Simulation summary

formula, case, method, remark, Si 2p BE shift vs. the same atom without the defect [eV]
(001)Si/SiO2 structure (model no. 4), Si atom (bonded to 4 O at 1.60 to 1.63 Å; 3.0 Å from the defect's centre; 5.7 Å into the amorphous SiO2 from the interface) at a Si dangling bond (backed by three O) (charge 0; spin moment 1 μB; 3.3 Å into the amorphous SiO2 from the interface) in a stack, PBEsol ΔSCF on HSE06 geometries, atoms' shifts narrowly missed their lab check; one small model of the interface; the mean of any spin-split line; the frozen core made Si's shifts 12% too large in test molecules, -0.04